DFT results

Task: estimate the PBEsol result for Ni-vacancy-assisted migration of Ni-site Nb in B31 NiSi (path: the lowest for long-range travel along one line) (remark: a rival form or path lies close; not checked against measurements).
Answer: migration barrier at a hydrostatic volume change of -1.5% 2.052 eV, migration barrier at a hydrostatic volume change of +1.5% 1.902 eV, migration barrier at -2% biaxial strain in the (001) plane 2.244 eV, migration barrier at +2% biaxial strain in the (001) plane 1.676 eV, migration barrier at -1% strain under uniaxial stress along [100] 2.132 eV and migration barrier at +1% strain under uniaxial stress along [100] 1.808 eV

Task: estimate the optB88-vdW//r2SCAN+rVV10 result for the reaction CH3S* + H2 → MeSH + H* at a full inhibitor layer of methanethiol (bound by MeSH → CH3S* + ½ H2; 6.1 per nm²) on bare Cu(111) slab (1.48 nm² surface unit cell) (remark: r2SCAN+rVV10 missed its lab check on layers' densities and losses).
Answer: reaction energy (from the separated reactants to the adsorbed products) 0.50 eV, reaction energy (from the separated reactants to the separated products) 1.12 eV, reaction energy (from the separated reactants to the separated products, with the surface annealed) 0.91 eV and desorption energy of the gaseous product 0.63 eV

Task: estimate the r2SCAN result for Co_Al at the (211) twin boundary in θ-CuAl2 (lowest-energy site, one solute atom per 0.74 nm²).
Answer: shortest Co-Al distance from the solute 2.41 Å, shortest Co-Cu distance from the solute 2.66 Å, Bader charge of the Co solute -1.67 e, Hirshfeld magnetic moment of the Co solute 0.89 μB and Voronoi volume of the Co solute 14.4 Å³

Task: estimate the r2SCAN result for an O atom (bonded to 2 In and 1 Zn; 2.85 Å from the defect) at interstitial H (charge +1; as a hydroxyl; nearest metals Zn at 2.6 Å, Zn at 2.6 Å, Zn at 2.7 Å, In at 2.9 Å and Ga at 3.1 Å) in amorphous InGaZnO4 (cooled at 270 K/ps) (remark: not checked against measurements; a learned potential made the glass; without the cell's charged background, about 0.2 eV higher per unit of positive charge; with the core hole its sign may differ).
Answer: initial-state O 1s binding-energy shift (relative to its element's mean in the defect-free film) -0.38 eV and initial-state O 1s binding-energy shift (relative to the same atom without the defect) 0.11 eV

Task: estimate the r2SCAN-D4//ωB97X-D3(BJ) result for the gas-phase dissociation AsF → As + F (remark: not checked against measurements).
Answer: bond dissociation energy at 0 K 4.29 eV

Task: estimate the LAK + Boltzmann transport with a constant relaxation time result for ScNiGa2 [Cmcm] (r2SCAN structure, axes a < c < b) (remark: the same calculation in r2SCAN missed its lab check on Hall coefficients for a constant mean free path).
Answer: ordinary weak-field Hall coefficient at 295 K (negative if electron-like) (field along a) 0.284 ×10⁻¹⁰ m³/C, ordinary weak-field Hall coefficient at 295 K (negative if electron-like) (field along b) 4.86 ×10⁻¹⁰ m³/C, ordinary weak-field Hall coefficient at 295 K (negative if electron-like) (field along c) 3.42 ×10⁻¹⁰ m³/C and ordinary weak-field Hall coefficient at 295 K (negative if electron-like) (averaged over directions) 2.85 ×10⁻¹⁰ m³/C

Task: estimate the harmonic transition-state theory on optB88-vdW//rev-vdW-DF2 result for the dissociation of adsorbed CH3CH2CH2C into adsorbed CH3CH2CHC and H on Mo(110) (remark: the same calculation in rev-vdW-DF2 missed its lab check on barriers).
Answer: log10 of the forward rate constant in s⁻¹ (200 °C) 9.4, log10 of the forward rate constant in s⁻¹ (300 °C) 10.0, log10 of the forward rate constant in s⁻¹ (400 °C) 10.5 and log10 of the backward rate constant in s⁻¹ (300 °C, per site at unit coverages) 7.6

Q: What does r2SCAN give for HfO2 (polar orthorhombic, No. 29) doped with Ga and Nb on 12.5% and 12.5% of the cation sites respectively (fully relaxed, single Hf24Ga4Nb4O64 SQS) (remark: not checked against measurements)?
A: The lattice constant a is 5.301 Å, the lattice constant b is 4.974 Å and the lattice constant c is 5.027 Å.

Task: estimate the harmonic transition-state theory on RPBE//rev-vdW-DF2 result for the reaction RuH2(PF3)3* → RuH(PF3)3* + H* on Ru(0001).
Answer: log10 of the forward rate constant in s⁻¹ (200 °C) 11.0, log10 of the forward rate constant in s⁻¹ (300 °C) 11.4, log10 of the forward rate constant in s⁻¹ (400 °C) 11.7 and log10 of the backward rate constant in s⁻¹ (300 °C, per site at unit coverages) 10.0

Q: What does PBEsol on HSE06 geometries give for a substitutional Pt impurity (Pt_Si) in Si (charge -1, spin 1/2, about C1 symmetry, nucleus: Si with 1 Pt at 2.32 Å and 3 Si at 2.34 to 2.40 Å, 2.32 Å from the atom with the most spin) (remark: not the lowest state that a search found; the ground state is unsure; rough, as it's sensitive to the k-mesh; the isotropic part lacks core polarization)?
A: The isotropic ²⁹Si hyperfine coupling a is -25.0 MHz and the axial ²⁹Si hyperfine coupling b (A∥ = a + 2b) is -8.28 MHz.

Task: estimate the RPBE//r2SCAN+rVV10 result for the reaction La(HCOO)* + F* + HCOOH(g) → La(HCOO)2* + HF(g) at a top La atom (originally bonded to 9 F) on LaF3(0001) slab (surface unit cell of 1.33 nm²) (remark: not checked against measurements).
Answer: reaction energy of the ligand's uptake 0.16 eV

Task: estimate the LAK on r2SCAN geometries result for an In atom (bonded to 5 O at 2.06 to 2.25 Å) in amorphous In-Ga-Zn oxide (In:Ga:Zn = 3:1:2) (defect-free, quenched sample 5) (remark: such values missed their lab check, which had only other elements; a learned potential made the glass; the sign means little, as η is near 1).
Answer: quadrupole coupling C_Q of ¹¹⁵In 258 MHz